Ga<sub>3</sub>AlLu<sub>4</sub>O<sub>12</sub> [R3]
functional: PBE+D3(BJ)
remark: doubtful: it includes the strain energy of another functional's geometry
ΔE<sub>mix</sub> vs. R32 LuAlO<sub>3</sub> and R32 LuGaO<sub>3</sub>: -0.243 meV/atom

Li5TlIn [R3m], (11-20) surface, 4.6 Å film
functional: DFT-LDA
surface energy γ: 0.72 J/m²

K<sub>3</sub>Cl<sub>2</sub>Br [Immm]
functional: PBE0@PBE
calculated E<sub>g</sub>^dir: 6.559 eV

Sn<sub>2</sub>SeS<sub>3</sub> [P-3m1], 2D sheet, thickness of 2 layers
functional: DFT-LDA
ionization potential: 6.59 eV

In2GaAlSb4 [Pmm2], Si substituting for Ga, 1 in 4
functional: DFT (PBEsol)
remark: doubtful
energy of substitution: 1.02 eV

Si2CGe [R3m], Al substituting for Si (3-fold site), 1 in 14
functional: DFT-LDA
remark: doubtful: it includes the strain energy of another functional's geometry
energy of substitution: -1.63 eV

(100) In<sub>5</sub>P<sub>3</sub>Sb<sub>2</sub> surface [Imm2], 6.5 Å thick layer
functional: DFT (PBEsol)
EA: 4.56 eV

(111) antifluorite Li<sub>2</sub>O surface, 13.4 Å thick layer
functional: vdW-DF-cx
surface energy γ: 0.76 J/m²

Zn<sub>3</sub>Hg<sub>3</sub>Te<sub>5</sub>Se [P31m]
functional: DFT (PBEsol)
E<sub>f</sub>: -0.26 eV per atom

perovskite ZrCaS<sub>3</sub>
functional: DFT (PBEsol)
remark: doubtful: it includes the strain energy of another functional's geometry
E<sub>f</sub>: -1.82 eV per atom

orthorhombic perovskite MgGeO<sub>3</sub>
functional: DFT-LDA
E<sub>f</sub>: -2.39 eV per atom
observed: MgGeO3 (phase not stated): formation enthalpy -1208.3 kJ/mol (298 K)

Ta<sub>4</sub>ZrC<sub>5</sub> [C2/m], Ti<sub>Ta</sub> defect (site 2 of 2), 1 of 12 replaced
functional: DFT (PBEsol)
DOS within ~0.4 eV of E<sub>F</sub>: 0.289 states/eV per atom